Computed values

Crystal & Space group & Functional & Result \\
\hline
triclinic C$_{12}$H$_{18}$N$_8$O$_6$ & P-1 & r2SCAN+rVV10 & hole effective mass along the a axis 3.4 m_0; hole effective mass at 21° from [111] 13 m_0 \\
tetragonal Ga$_2$Pt$_2$ZrHfLi$_2$ & P-4m2 & DFT (r2SCAN) & effective hole mass parallel to the ab plane 0.73 m_0; hole effective mass along c 0.75 m_0 \\
triclinic Gd$_5$As$_2$O$_{10}$F & P1 & DFT (r2SCAN) & hole effective mass at 13° from [1−1−1] 4.3 m_0; hole effective mass at 13° from [111] 8.0 m_0 \\
monoclinic ErNa$_2$SbTe$_4$ & P2/m & r2SCAN+rVV10 & effective hole mass along a direction 10° from the a axis 0.16 m_0; hole effective mass at 10° from the normal to the ab plane 0.78 m_0; effective mass of holes in the b direction 0.84 m_0 \\
tetragonal TiGeO$_4$ & I-4m2 & DFT (r2SCAN) & effective hole mass parallel to the ab plane 2.8 m_0; hole effective mass along c 3.6 m_0 \\
orthorhombic Sc$_2$O$_2$S & Fddd & DFT (r2SCAN) & effective mass of holes in the b direction 1.2 m_0; hole effective mass along the a axis 1.3 m_0; hole effective mass along c 2.5 m_0 \\
trigonal ordered CaBr$_{1.5}$Cl$_{0.5}$ & P-3m1 & r2SCAN+rVV10 & effective hole mass parallel to the ab plane 3.0 m_0; hole effective mass along c 0.66 m_0 \\
triclinic C$_{14}$H$_{17}$N$_5$OS$_2$Zn & P-1 & r2SCAN+rVV10 & hole effective mass at 16° from [01−1] 6.9 m_0; hole effective mass at 26° from [111] 20 m_0; hole effective mass at 18° from [1−1−1] 37 m_0 \\